First-principles data

We ran PET-MAD-S 1.6 (machine-learned potential) on PtTi2 in Immm and found that its highest Γ-point phonon frequency of the simulation cell is 305.7 cm⁻¹. We ran DFT (PBE) on Ba3O9SnTi2 in P4/mmm (under uniaxial strain of +1.6% in the [001] direction) and found that its theoretical VBM–CBM gap is 1.71 eV. When HfNiSi4Ti2 in Pm (+1.5% (100) biaxial strain, out-of-plane dimension fixed) is calculated with DFT (r2SCAN), the theoretical VBM–CBM gap is 0.00 eV. We ran HSE06@PBE on Ga3NP2 in Cc and found that its theoretical E_g (direct) is 1.723 eV.